Calculated properties

CsCl-type RhIn, (110)-oriented surface, 11.3 Å thick by DFT (PBEsol) -> surface energy σ 1.2 J m-2
NbWN2Cl2 [Cm], 2D sheet, 1 monolayer by PBE+D3(BJ) -> cleavage energy 0.6 J m-2